When a neutral Ni vacancy (V(Ni)) in WMo2Ni3Pd3 in Pbcm, orthorhombic (Ni-rich chemical potentials) is calculated with DFT (r2SCAN), the formation energy is 2.04 eV. We ran DFT (r2SCAN) on a neutral Se vacancy (V(Se)) in K3Sc3PoSe5 in P-62m, hexagonal (Se-rich chemical potentials) and found that its formation energy is 4.43 eV. When a neutral N vacancy (V(N)) in Hf3NbN4 in I4/mmm, tetragonal (N-rich chemical potentials) is calculated with DFT (PBEsol), the formation energy is 1.68 eV. We ran r2SCAN+rVV10 on a neutral La vacancy in La4Ir2Te in R-3m (La-rich) and found that its formation energy is 3.14 eV. We ran DFT (r2SCAN) on a neutral O vacancy (V(O)) in Tl3Lu3WO12 in R3, rhombohedral (O-rich chemical potentials) and found that its formation energy is 2.44 eV. When a neutral Pt vacancy (V(Pt)) in Pt3Cd7 in Imm2, orthorhombic (Pt-rich chemical potentials) is calculated with DFT (r2SCAN), the formation energy is -0.07 eV. When a neutral In vacancy in HgCd3In8Se16 in P-4 (In-rich) is calculated with r2SCAN+rVV10, the formation energy is 3.72 eV. We ran DFT (r2SCAN) on a neutral Sc vacancy in Sc9Hf8Co15 in Fm-3m (Sc-rich) and found that its formation energy is -0.05 eV. We ran DFT (r2SCAN) on a neutral C vacancy (V(C)) in Nb5C2 in C2/c, monoclinic (C-rich chemical potentials) and found that its formation energy is 2.39 eV. When a neutral Al vacancy in Ni2AlB2 in Cmmm (Al-rich) is calculated with DFT (r2SCAN), the formation energy is 0.82 eV. When a neutral C vacancy (V(C)) in UZrC2 in R-3m, rhombohedral (C-rich chemical potentials) is calculated with DFT (r2SCAN), the formation energy is 1.79 eV. When a neutral O vacancy (V(O)) in Mg3NiO4 in Cmmm, orthorhombic (O-rich chemical potentials) is calculated with r2SCAN+U, the formation energy is 6.34 eV. When a neutral S vacancy (V(S)) in NaSr4SiS4 in I-4, tetragonal (S-rich chemical potentials) is calculated with DFT (r2SCAN), the formation energy is 5.14 eV. We ran DFT (r2SCAN) on a neutral W vacancy (V(W)) in CaLa2Y2W2O12 in C2/m, monoclinic (W-rich chemical potentials) and found that its formation energy is 3.82 eV. We ran DFT (r2SCAN) on a neutral Sc vacancy (V(Sc)) in ScPt3 in P63/mmc, hexagonal (Sc-rich chemical potentials) and found that its formation energy is 5.54 eV. We ran DFT (r2SCAN) on a neutral O vacancy (V(O)) in AuPaO4 in I4/mcm, tetragonal (O-rich chemical potentials) and found that its formation energy is 2.17 eV. We ran DFT (LDA) on a neutral Ga vacancy in LaGaN in P4/nmm (Ga-rich) and found that its formation energy is 0.86 eV. We ran DFT (r2SCAN) on a neutral N vacancy (V(N)) in Al39HfN40 in Cm, monoclinic (N-rich chemical potentials) and found that its formation energy is 3.89 eV. We ran DFT (r2SCAN) on a neutral Cd vacancy (V(Cd)) in HgCdOSe in Pca21, orthorhombic (Cd-rich chemical potentials) and found that its formation energy is 2.77 eV. We ran r2SCANh on a neutral Se vacancy in Li5TaMo5Se8 in P1 (Se-rich) and found that its formation energy is 3.53 eV. We ran DFT (r2SCAN) on a neutral Cu vacancy (V(Cu)) in Cu2GeSe2S in Imm2, orthorhombic (Cu-rich chemical potentials) and found that its formation energy is 0.42 eV. We ran r2SCAN+rVV10 on a neutral Te vacancy (V(Te)) in Ca4YSbTe4 in I4/m, tetragonal (Te-rich chemical potentials) and found that its formation energy is 4.54 eV. We ran DFT (r2SCAN) on a neutral O vacancy (V(O)) in PbIn6Hf(BO3)8 in R-3, rhombohedral (O-rich chemical potentials) and found that its formation energy is 5.07 eV. We ran r2SCAN+rVV10 on a neutral Br vacancy (V(Br)) in Ba4SbTe2Br in I4/mmm, tetragonal (Br-rich chemical potentials) and found that its formation energy is 4.43 eV. We ran HSE06+D3 on a neutral S vacancy (V(S)) in MgSnS2 in Pnma, orthorhombic (S-rich chemical potentials) and found that its formation energy is 3.38 eV. We ran r2SCAN+rVV10 on a neutral Te vacancy (V(Te)) in Sr3MgCdSb2Te2 in P2/m, monoclinic (Te-rich chemical potentials) and found that its formation energy is 4.66 eV. We ran r2SCAN+rVV10 on a neutral Te vacancy (V(Te)) in Ba9Bi2Te6 in Cmcm, orthorhombic (Te-rich chemical potentials) and found that its formation energy is 4.54 eV. When a neutral N vacancy (V(N)) in Al8C3N4 in Cm, monoclinic (N-rich chemical potentials) is calculated with DFT (r2SCAN), the formation energy is 5.21 eV. We ran DFT (r2SCAN) on a neutral O vacancy (V(O)) in MgZn2BeO4 in I-42m, tetragonal (O-rich chemical potentials) and found that its formation energy is 4.84 eV. When a neutral O vacancy in BaCo2(AsO4)2 in R-3 (O-rich) is calculated with r2SCAN+U, the formation energy is 2.43 eV. When a neutral Ti vacancy (V(Ti)) in CsTiCl3 (cesium trichlorotitanate(III)) in C2/m, monoclinic (Ti-rich chemical potentials) is calculated with r2SCAN+U, the formation energy is 1.39 eV. When a neutral Si vacancy (V(Si)) in Si7N8 in Imm2, orthorhombic (Si-rich chemical potentials) is calculated with DFT (r2SCAN), the formation energy is 2.66 eV.